DFT results

Calculations on InTe in P63/mmc with PET-OMAD-S+D3(BJ) (machine-learned potential) (remark: without LO-TO splitting) yield an ω_max(Γ) of 209 cm^-1.
With DFT (PBEsol), we obtain for tetragonal Cu1 Rb1 Te1 in No. 129 (remark: without LO-TO splitting) an ω_max(Γ) of 131 cm^-1.
With DFT (PBE), we obtain for trigonal Cd3 S1 Se1 Te1 in No. 156 (remark: without LO-TO splitting) an ω_max(Γ) of 251 cm^-1.
With MACE-MPA-0 (machine-learned potential), we obtain for monoclinic B8 Fe1 Mn1 in No. 10 (remark: without LO-TO splitting) an ω_max(Γ) of 830 cm^-1.
Calculations on tetragonal Hf2 N1 in No. 136 (+3.6% biaxial strain in the (001) plane) with r2SCAN meta-GGA (remark: without LO-TO splitting) yield an ω_max(Γ) of 542 cm^-1.
With DFT (PBEsol), we obtain for antifluorite Na2Se in No. 225 (+2% biaxial strain in the (110) plane) (remark: without LO-TO splitting) an ω_max(Γ) of 178 cm^-1.
With MACE-MPA-0+D3(BJ) (machine-learned potential), we obtain for trigonal Al1 La5 O9 in No. 156 (remark: without LO-TO splitting) an ω_max(Γ) of 661 cm^-1.
Calculations on KLaHf2O6 in Amm2 with SevenNet-0+D3(BJ) (machine-learned potential) (remark: without LO-TO splitting) yield an ω_max(Γ) of 766 cm^-1.